Calculated properties

With r2SCAN with independent particles and HSE06's gap, at 589 nm, we obtain for CdGeO3 ilmenite (R-3) a birefringence at 589 nm (if below the direct band gap) of 0.019 and a refractive index n at 589 nm (below the direct band gap) of 2.01.
Calculations on TlTiSbO6 (P312) with DFT (r2SCAN) yield a total magnetic moment per atom of 0.00 μB/atom.
With r2SCAN+U, we obtain for LiCo2O4 (Imma) a maximum local magnetic moment of 1.07 μ_B, a magnetization of 0.00 T and a FM stabilisation energy against the most favourable competing order of -18 meV per magnetic atom.
With r2SCAN+rVV10 with independent particles and HSE06's gap, where absorption reaches 1 per μm, we obtain for titanite-type CaGe$_{2}$O$_{5}$ (No. 15) (remark: 0.42 eV above the gap) a photon energy at which the absorption coefficient reaches 1 μm⁻¹ of 5.15 eV.
Calculations on intermetallic Zr$_{4}$PtCd (No. 123) with DFT (r2SCAN) yield a volume of 21.3 A^3/atom.
With G0W0 from r2SCAN (with r2SCAN's spin-orbit coupling added), we obtain for TiCaGeO$_{5}$ (No. 9) a calculated lowest direct G₀W₀ quasiparticle gap including SOC of 5.23 eV and a calculated ΔE$_{g}$ (direct minus fundamental, SOC-corrected G0W0) of 0.08 eV.
Calculations on intermetallic Ca$_{3}$RhPt$_{2}$Cd$_{3}$ (No. 189) with DFT (r2SCAN) yield a ΔH$_{f}$ of -0.68 eV/atom.
Calculations on intermetallic CaMg$_{4}$Hg (No. 63) with DFT (r2SCAN) yield a solar-weighted absorptance of a planar surface of 23 %, a −ε$_{1}$/ε$_{2}$ at 300 nm of 1.49, a reflectance (300 nm) of 66 %, a visible light transmittance of a film 10 nm thick of 26 % and a 300 nm reflectivity contrast between light polarizations of 12 points.
With r2SCAN, averaged at 300 K, we obtain for Sn$_{3}$Se$_{2}$I$_{2}$ (No. 166) a direction-averaged hole mass of 0.16 m_0.
Calculations on PbPdC$_{2}$O$_{6}$ (No. 2) with DFT (r2SCAN) yield a calculated density of 5.20 g/cm3, an energy relative to competing phases of 59 meV atom⁻¹ and a cohesive energy E$_{c}$ of 5.13 eV/atom.
Calculations on the holmium magnesium titanium oxide Ho$_{2}$MgTiO$_{6}$ (No. 11) with hybrid DFT (HSE06) (remark: 4f levels left out) yield a calculated E$_{gap}$ of 4.82 eV.
With hybrid DFT (HSE06), we obtain for wurtzite-derived Mg$_{2}$SbN$_{3}$ (No. 36) a ΔH$_{f}$ of -0.39 eV/atom.